{"formula": "TaW3", "sg": "P4/mmm", "xc": "r²SCAN", "C11 [GPa]": 459, "C12 [GPa]": 231, "C13 [GPa]": 188, "C33 [GPa]": 496, "C44 [GPa]": 119, "C66 [GPa]": 152}
{"formula": "Na4FeAl3O8", "sg": "P1", "xc": "r2SCAN+U", "electric field gradient V_zz at Fe [×10²¹ V/m²]": 1.21, "Fe-site field-gradient asymmetry parameter": 0.84}